Calculations on a pair of neutral Fe and Tl atoms in vacuum (lowest electronic state found, relative to the separated-atom limit) with scalar-relativistic LDA (remark: not checked against measurements) yield a two-body interaction energy at 0.35 Å separation of 7537.5 eV, a two-body interaction energy at 0.4 Å separation of 5130.8 eV, a two-body interaction energy at 0.45 Å separation of 3618.8 eV, a two-body interaction energy at 0.5 Å separation of 2617.4 eV, a two-body interaction energy at 0.6 Å separation of 1405.6 eV and a two-body interaction energy at 0.7 Å separation of 779.2 eV.